* interstitial O near the interface of monoclinic HfO2(001) on amorphous SiO2, 5.2 Å into the amorphous SiO2 from interface 2, bonded to 1 O + 2 Si at charge +1, bonded to 2 Si at charge -2: HSE (remark: one site in one model; a metastable level; this method missed its lab check) transition level above valence band of monoclinic HfO2 (0/-1) 2.96 eV, transition level below conduction band of monoclinic HfO2 (0/-1) 2.72 eV, transition level above valence band of amorphous SiO2 (0/-1) 3.57 eV, transition level below conduction band of amorphous SiO2 (0/-1) 3.91 eV